DFT results

Sr4TaVN2O6 [Amm2, orthorhombic] was studied in PBEsol, where its E_f equals -2.54 eV/atom.

NaRuBiSbO6 [R3] (+2.4% biaxial strain in the (0001) plane) was studied in PBEsol, where its V/N equals 13.4 A^3/atom.